Relaxed structures from a DFT study of the aqueous cleavage of the In-O bond of In(OH)2(H2O)-OSi(OH)3 (a cluster model of a silicate of In) by acid hydrolysis with H3O⁺; 3 further explicit waters, hydrolysis

They can include metastable forms and fragments. Learned potentials proposed many of the starting structures.

The products' complex (16 H, 1 In, 11 O and 1 Si atoms, charge +1, singlet), relaxed in B3LYP-D4 in a continuum of water:
29
pbc="F F F"
O -0.524 -1.18 -4.614
Si -0.259 -0.723 -3.066
O 0.834 -1.733 -2.312
O 0.345 0.779 -3.166
O -1.617 -0.858 -2.187
In 0.352 0.779 0.852
O 1.172 -1.256 0.331
O 1.046 1.738 -0.863
O 2.384 1.133 1.834
O -2.33 -1.372 2.169
O -1.581 0.247 0.179
O -0.118 -0.101 2.868
O -0.232 2.725 1.865
H -0.942 -2.037 -4.785
H 1.717 -1.812 -2.706
H 0.653 1.186 -2.286
H 1.066 -1.494 -0.63
H 1.995 1.921 -0.799
H 2.337 1.508 2.73
H 0.75 -1.971 0.836
H 0.6 -0.639 3.241
H -2.184 -0.838 1.337
H -2.24 -2.299 1.903
H -2.155 1.028 0.145
H 2.92 0.325 1.917
H -0.914 -0.704 2.769
H -1.627 -0.437 -1.266
H -0.991 2.654 2.469
H -0.459 3.433 1.238
